1. Ga₂InP₂Sb [Cm, No. 8]: GGA-PBEsol volume 25 A^3/atom
2. NbCu2 [I4/mmm]: BEEF-vdW frequency of the lowest Γ-point optical mode (negative values denote imaginary frequencies) 147.0 cm-1
3. AlB₂N₃ [Cm, No. 8], external pressure of 16 GPa: r²SCAN+rVV10 a-axis length 5.471 Å, b 2.595 Å, c 6.764 Å, volumetric mass density 3.162 g/cm3, average nearest-neighbor distance 1.514 Å, shortest B–neighbor distance in the first coordination shell 1.455 Å
4. C₂Eu [I4/mmm, No. 139]: LDA+U average DOS within approximately ±0.2 eV of the Fermi level 0.607 states/eV per atom, Fermi-surface average of vF 1.863 10⁵ m/s, spin polarisation in the vicinity of the Fermi level 83.97 %, max. atomic spin moment ms 6.547 μB
5. Au₂BInS₄ [I-4, No. 82]: HSE06 computed bandgap 1.0 eV
6. BaLaO [P4/nmm, No. 129]: GGA-PBEsol (remark: doubtful: it relaxed to a cell whose proportions differ from the given one's by over 8%) volume 37 A^3/atom
7. CNb₂Ta [P6₃/mmc, No. 194]: GGA-PBEsol frequency of the lowest Γ-point optical mode (negative values denote imaginary frequencies) -52.10 cm-1
8. K₂O₄Te [I4/mmm, No. 139]: r²SCAN volumetric mass density 4.310 g/cm3, average nearest-neighbor distance 2.129 Å, a-axis length 3.953 Å, c 13.30 Å, average K-site bond length (9 nearest neighbors) 2.829 Å
9. Mg3PtAu2 [P4/mmm]: MACE-MPA-0 (machine-learned potential) GH 24.28 GPa, Young's modulus E in the Hill approximation 66.37 GPa, C11 94.11 GPa, C12 78.35 GPa, C13 78.96 GPa, C33 88.61 GPa
10. SSeSi [Ima2, No. 46], +1% isotropic strain within the (010) plane: HSE06+D3 frequency of the lowest Γ-point optical mode (negative values denote imaginary frequencies) 48.93 cm-1
11. Co₂Si₂TaTi [Amm2, No. 38], -1.2% isotropic strain within the (010) plane: PET-OMat-S (machine-learned potential) frequency of the lowest Γ-point optical mode (negative values denote imaginary frequencies) 88.90 cm-1
12. Au [R-3m, No. 166]: r²SCAN average DOS within approximately ±0.2 eV of the Fermi level 0.286 states/eV per atom, direction-averaged ωp 8.982 eV, ab-plane unscreened plasma frequency 9.017 eV, Drude ħω_p (c-axis component) 8.911 eV, ρ × λ (directional average) 8.536 10⁻¹⁶ Ω m², resistivity–mean free path product in the basal plane 8.314 10⁻¹⁶ Ω m²; vs measured: Au (Fm-3m): plasma energy 9 eV, plasma energy 9 eV (approximate, Drude plasma energy); Au (phase not stated): plasma energy 9.03 eV (Drude parameter)